Simulation summary

tetragonal TaFe₂Ni₉ (P4/mmm, tetragonal), neutral Ta on the Fe site, 48-atom cell, from the pure elements / GGA-PBEsol / defect formation enthalpy ΔHf: -1.01 eV
IrIn3 (Cmcm), neutral Ir vacancy, 24-atom cell, In-rich / optB88-vdW (remark: doubtful: it includes the strain energy of another functional's geometry) / defect formation enthalpy ΔHf: 0.49 eV
monoclinic Co₄B₃ (C2/c, monoclinic), neutral missing Co atom (site 1 of 2), 42-atom cell, B-rich / r2SCAN meta-GGA / defect formation enthalpy ΔHf: 1.05 eV
trigonal Ta₂NbC₃ (P-3m1, trigonal), neutral missing C atom (site 3 of 3), 48-atom cell, from the pure elements / GGA-PBEsol (remark: doubtful) / defect formation enthalpy ΔHf: 0.53 eV
MgScPtCu (F-43m), neutral Cu vacancy, 32-atom cell, from the pure elements / GGA-PBEsol / defect formation enthalpy ΔHf: 0.36 eV
rhombohedral La₃LuO₆ (R-3, rhombohedral), neutral La on the Lu site (site 1 of 2), 40-atom cell, from the pure elements / HSE06 hybrid DFT / defect formation enthalpy ΔHf: 0.50 eV
tetragonal Co₅Ni₄ (I4/mmm, tetragonal), neutral missing Co atom (next to 8 Co and 4 Ni), 27-atom cell, Co-rich / PET-OMat-S (machine-learned potential) / defect formation enthalpy ΔHf: 1.67 eV
trigonal VHfTaC₃ (P3m1, trigonal), neutral Ta on the vanadium site, 24-atom cell, from the pure elements / PET-OMat-S (machine-learned potential) / defect formation enthalpy ΔHf: -0.43 eV
tetragonal Y₂Ni₄SnGe₃ (P-4m2, tetragonal), neutral Ge on the Ni site (site 2 of 3), 30-atom cell, from the pure elements / MACE-MPA-0 (machine-learned potential) / defect formation enthalpy ΔHf: 1.01 eV
orthorhombic In₂AsSb (Pmc2₁, orthorhombic), neutral In on the Sb site, 32-atom cell, from the pure elements / DFT-LDA (remark: doubtful: it includes the strain energy of another functional's geometry) / defect formation enthalpy ΔHf: 1.42 eV
trigonal MgCd₂Te₃ (P3m1, trigonal), neutral missing Cd atom (site 4 of 4), 36-atom cell, from the pure elements / r2SCAN meta-GGA / defect formation enthalpy ΔHf: 3.10 eV
trigonal RbAg₃Se₂ (P-3m1, trigonal), neutral Ag interstitial, 36-atom cell, from the pure elements / r2SCAN meta-GGA / defect formation enthalpy ΔHf: 1.52 eV
MgAu8Ga2 (P-1), neutral Mg-on-Ga antisite, 33-atom cell, from the pure elements / GGA-PBEsol / defect formation enthalpy ΔHf: -1.03 eV
tetragonal Sr₃Ru₄Sn₄ (I-42m, tetragonal), neutral Sr interstitial, 33-atom cell, from the pure elements / optB88-vdW (remark: doubtful: it includes the strain energy of another functional's geometry) / defect formation enthalpy ΔHf: 2.42 eV
trigonal La₃RhPt₂In₃ (P31m, trigonal), neutral In interstitial, 27-atom cell, from the pure elements / HSE06 hybrid DFT (remark: doubtful: it includes the strain energy of another functional's geometry) / defect formation enthalpy ΔHf: 2.18 eV
orthorhombic LaPd₄Zn (Cmmm, orthorhombic), neutral missing Pd atom (8-fold site), 36-atom cell, from the pure elements / GGA-PBEsol / defect formation enthalpy ΔHf: 1.77 eV
MnPt₃O₈, neutral missing O atom (next to 1 Mn and 2 Pt) in a sheet, 36-atom cell, from the pure elements / r²SCAN+rVV10 (remark: not the ground state) / defect formation enthalpy ΔHf: 2.62 eV
tetragonal ZnAl (P4/nmm, tetragonal), neutral missing Zn atom, 32-atom cell, Zn-rich / GGA-PBEsol / defect formation enthalpy ΔHf: 0.58 eV
YAu2Si2 (I4/mmm), neutral Au interstitial, 25-atom cell, from the pure elements / SOGGA (remark: doubtful: it includes the strain energy of another functional's geometry) / defect formation enthalpy ΔHf: 1.92 eV
trigonal Al₆P₃AsSb₂ (P3m1, trigonal), neutral P on the As site, 48-atom cell, from the pure elements / GGA-PBEsol / defect formation enthalpy ΔHf: -0.20 eV
tetragonal Fe₂RhNi₉ (P4/mmm, tetragonal), neutral missing Rh atom, 48-atom cell, from the pure elements / r2SCAN meta-GGA (remark: doubtful: it includes the strain energy of another functional's geometry) / defect formation enthalpy ΔHf: 0.96 eV
tetragonal Nb₆VPt (I4/mmm, tetragonal), neutral missing Pt atom, 32-atom cell, from the pure elements / r2SCAN meta-GGA / defect formation enthalpy ΔHf: 4.23 eV
trigonal PdNiAuIn₂ (P3m1, trigonal), neutral Ni on the Pd site (next to 4 Au, 4 In and 3 Pd), 30-atom cell, from the pure elements / HSE06 hybrid DFT (remark: doubtful: it includes the strain energy of another functional's geometry) / defect formation enthalpy ΔHf: 0.78 eV
Au2Al (Cmc21), neutral Au vacancy (9-fold site), 36-atom cell, Al-rich / PET-MAD-S 1.6 (machine-learned potential) / defect formation enthalpy ΔHf: 0.09 eV